DFT results

| compound | space group | case | theory | result |
|---|---|---|---|---|
| RuSn2 | I4/mcm, no. 140 | under biaxial strain of -0.8% in the (100) plane | PET-OMat-S (machine-learned potential) | lowest zone-centre optic mode frequency (negative when imaginary) 74.24 1/cm |
| Ga3AlAs2Sb2 | P3m1 | - | LDA | lowest zone-centre optic mode frequency (negative when imaginary) 37.07 1/cm |
| ZrSSe | P-3m1, no. 164 | cell parameters taken from PtSSe | r²SCAN+D3(BJ) | lowest zone-centre optic mode frequency (negative when imaginary) 65.66 1/cm |
| Mo2N | R-3m, no. 166 | at 2 gigapascals | MACE-MPA-0 (machine-learned potential) | lowest zone-centre optic mode frequency (negative when imaginary) 127.6 1/cm |
| LiTiRuBi | F-43m, no. 216 | - | PET-OMat-S+D3(BJ) (machine-learned potential) | lowest zone-centre optic mode frequency (negative when imaginary) 177.1 1/cm |
| Li3LaBi2 | P-3m1, no. 164 | - | GGA-PBEsol | lowest zone-centre optic mode frequency (negative when imaginary) 63.55 1/cm |
| ZrSn2S2Se4 | P3m1, no. 156 | - | rVV10 | lowest zone-centre optic mode frequency (negative when imaginary) 19.91 1/cm |
| Ba6Cu2AuBi3 | Immm | - | r²SCAN | lowest zone-centre optic mode frequency (negative when imaginary) 30.93 1/cm |
| AlSiSe | R-3m | - | rVV10 | lowest zone-centre optic mode frequency (negative when imaginary) 54.86 1/cm; mean κ_lat (T = 300 K) 22.00 W/mK; lattice thermal conductivity perpendicular to the c axis at room temperature 31.72 W/mK; orientation-averaged phonon thermal conductivity at room temperature for isotopically pure material 24.25 W/mK |
| Sn3ZnO4 | Amm2, no. 38 | under biaxial strain of -2% in the (001) plane | HSE06+D3 | lowest zone-centre optic mode frequency (negative when imaginary) 79.11 1/cm |
| Zr2AgZn | P4/mmm, no. 123 | - | HSE | lowest zone-centre optic mode frequency (negative when imaginary) 99.07 1/cm |
| PdCuZn | I4mm, no. 107 | - | PET-OMAD-S (machine-learned potential) | lowest zone-centre optic mode frequency (negative when imaginary) 166.5 1/cm |
| SrZrP2O8 | C2/m, no. 12 | - | r²SCAN+D3(BJ)-ATM | lowest zone-centre optic mode frequency (negative when imaginary) -43.11 1/cm; average ε∞ 2.915; polarization-averaged long-wavelength refractive index 1.707 |
| Sc2Pd2LiAu | Amm2 | - | r²SCAN | lowest zone-centre optic mode frequency (negative when imaginary) 27.70 1/cm |
| Ru4NiAl5 | P4/mmm, no. 123 | - | PET-OMat-S (machine-learned potential) | lowest zone-centre optic mode frequency (negative when imaginary) 80.84 1/cm |
| Ba2AuIn3 | Cm, no. 8 | under biaxial strain of +1.5% in the (001) plane | GGA-PBEsol | lowest zone-centre optic mode frequency (negative when imaginary) 42.70 1/cm |